Calculated properties

ωB97X-D3(BJ) gives the gas-phase oxygen transfer Rh(EtCp) + N2O → RhO(EtCp) + N2 a Hirshfeld charge on the Rh in the first reactant of 0.23 e, a N-O distance (reacting bond in the second reactant) of 1.18 Å, a N-O Mayer bond order (reacting bond in the second reactant) of 1.74 and a Hirshfeld charge on the N at the reaction site in the second reactant of 0.22 e.